DFT results

amorphous Al2O3 with a surface fluorine density of 7.2 nm⁻², O atom (bonded to H and C; donating an H bond to F) of intact adsorbed acetylacetone (enol), coverage = 0.90/nm2 / r2SCAN+rVV10 (remark: one small patch, and a learned potential made the glass; the surface is metastable, as it has a lower form) / bond length O-H: 1.00 Å / bond length O-C: 1.30 Å / hydrogen-bond length from H to its acceptor (donated to F): 1.47 Å / height above the adsorbate-free surface's top heavy atom: 0.5 Å
amorphous In-Ga-Zn-O (In:Ga:Zn = 1:2:1), Zn atom (bonded to 4 O; 3.28 Å from the defect) at an O vacancy holding one H (charge -1; as H on metal; the missing O was bonded to 2 In and 1 Ga; nearest metals Ga at 1.6 Å, In at 1.9 Å, In at 2.3 Å, In at 3.2 Å and Zn at 3.3 Å) / LAK on r2SCAN geometries (remark: such values missed their lab check; a learned potential made the glass; metals trap two of the electrons, and in HSE06 such forms are almost never as stable as charge +1) / quadrupole coupling C_Q of ⁶⁷Zn: -22.8 MHz
amorphous In-Ga-Zn oxide (In:Ga:Zn = 2:2:1), random atom, defect-free / HSE06 ΔSCF on r2SCAN geometries (remark: not checked against measurements; a learned potential made the glass) / core-level O 1s binding-energy shift (relative to its element's mean in the defect-free film, mean over 64 sites): 0.00 eV / core-level O 1s binding-energy shift (relative to its element's mean in the defect-free film, lowest of 64 sites): -0.87 eV / core-level O 1s binding-energy shift (relative to its element's mean in the defect-free film, highest of 64 sites): 0.93 eV / scatter (1σ) of the core-level O 1s binding-energy shift (over 64 sites): 0.45 eV / core-level O 1s binding-energy shift (relative to its element's mean in the defect-free film, mean over the 11 sites where it's bonded to 2 In and 1 Ga): -0.10 eV / core-level O 1s binding-energy shift (relative to its element's mean in the defect-free film, mean over the 5 sites where it's bonded to 2 In, 1 Ga and 1 Zn): -0.08 eV
low-density a-InGaZnO4 (ρ = 5.24 g/cm³), O atom (neighbours Zn at 2.07 Å (which has 4 O), Zn at 2.07 Å (4 O), In at 2.09 Å (4 O), In at 2.21 Å (5 O); 2.73 Å from the defect) at an O vacancy (charge +2; the missing O was bonded to 2 In, 1 Ga and 1 Zn; nearest metals Zn at 1.9 Å, Ga at 2.0 Å, In at 2.3 Å, In at 3.1 Å and In at 3.6 Å) / r²SCAN (remark: such values missed their lab check; a learned potential made the glass; includes a lasting rearrangement of the glass; the sign means little, as η is near 1) / quadrupole coupling C_Q of ¹⁷O: -2.37 MHz / field-gradient asymmetry η: 0.96
CH3CO* dissociation to CH3C* + O* at the (110) surface of molybdenum / RPBE//rev-vdW-DF2 / activation barrier from the adsorbed reactant: 0.23 eV
Ru(0001) + 7.9 O/nm² (adsorbed on the bare surface), reaction 1/2 O2(g) → O(surface), surface area of 0.76 nm² per cell / r2SCAN+rVV10 (remark: this method missed its lab check) / mean reaction energy (from zero up to this coverage): -2.92 eV / mean reaction energy (from 5.3 per nm² up to this coverage): -2.57 eV
reaction of the F⁻ anion with Si(OH)3–OSiH3 (model compound for SiO2) that cleaves the Si–O linkage in water, 3 added explicit waters, c(etchant) = 1 mol/L, along the associative path / ωB97M-V/C-PCM//B3LYP-D4 (remark: this method missed its lab check) / Gibbs energy barrier at 25 °C (largest rise from the reactants or any minimum reached first): 52.3 kJ/mol / log10 of the Eyring rate per bond in s⁻¹ (25 °C, 1 mol/L of etchant): 3.6
2H-AlN, lanthanum dopant on an aluminum site (LaAl), uncharged defects, concentration 1×10^20 cm^-3 / HSE06 (partly with r2SCAN force constants) + T-matrix and Boltzmann transport (remark: the same calculation in r2SCAN missed its lab check; from a small supercell, whose images affect the defect strongly) / mean phonon-defect scattering rate from the force-constant change alone (2 THz): 2.0 ns⁻¹ / mean phonon-defect scattering rate from the force-constant change alone (3 THz): 17 ns⁻¹ / mean phonon-defect scattering rate from the force-constant change alone (4 THz): 140 ns⁻¹ / mean phonon-defect scattering rate from the force-constant change alone (6 THz): 170 ns⁻¹ / mean phonon-defect scattering rate from the force-constant change alone (8 THz): 110 ns⁻¹ / mean phonon-defect scattering rate from the force-constant change alone (12 THz): 46 ns⁻¹
the gas-phase dissociative ionization e⁻ + Me2S2 → CH3SS + CH3⁺ + 2 e⁻, parent molecule: dimethyl disulfide / ωB97M-V//ωB97X-D3(BJ) (remark: not checked against measurements) / thermochemical threshold energy at 0 K: 12.24 eV
cubic LuB12 (#225), DFT-r2SCAN optimised crystal structure / HSE06 + Boltzmann transport with a constant mean free path (remark: the same calculation in r2SCAN missed its lab check) / ordinary weak-field Hall coefficient at 295 K (negative if electron-like): -4.66 ×10⁻¹⁰ m³/C
porous OSG (SiCOH) network of composition Si27C18O45H54 with three Si atoms for every two methyl groups, reaction Si-CH3 + HF → Si-F + CH4 of one molecule with one Si-CH3 bond, single typical site: bond length 1.84 Å, Si under attack with 3 O and 1 C neighbors, departing C with 3 H and 1 Si neighbors and angles to the bond of 111°, 111° and 111° / r2SCAN on r2SCAN+rVV10 geometries (remark: the same calculation in r2SCAN+rVV10 missed its lab check on reaction energies; the glass is a bond-switching model) / reaction energy (from the free gas and the empty glass, with the by-product removed to the gas, negative if favourable): -1.59 eV
isolated neutral H–Bi diatomic system, head-on approach along the lowest potential curve found, at the stated c.m. energy / scalar-relativistic Hartree-Fock (remark: not checked against measurements) / distance of closest approach (at 300 eV): 0.3911 Å / distance of closest approach (at 1000 eV): 0.2321 Å / distance of closest approach (at 3000 eV): 0.1349 Å